When Cu$_2$HgSiSeTe$_3$ in #8 (-1.2% uniaxial strain along [100]) is calculated with AM05, the E$_{strain}$ is 0.803 meV/atom and the uniaxial stress (tension positive) is -0.711 GPa.